Calculated properties

Calculations on the gas-phase dissociative ionization e⁻ + Hhfac → CF3C(OH)CHCO + CF3⁺ + 2 e⁻ (parent molecule: hexafluoroacetylacetone (enol)) with ωB97M-V//ωB97X-D3(BJ) yield a thermochemical threshold energy at 0 K of 12.72 eV.
With RPBE//r2SCAN+rVV10, we obtain for the reaction Cu* + NbF5(g) → [1 Nb in Cu's place, with 4 F adsorbed]* + CuF(g) at a top Cu atom (originally bonded to 1 O) on clean Cu₂O(111) slab (1.24 nm² cell) (remark: not checked against measurements; another spin state is close in energy; its electronic state is in doubt; the new atom lies far from the old one's site) a reaction energy of the conversion of 1.57 eV.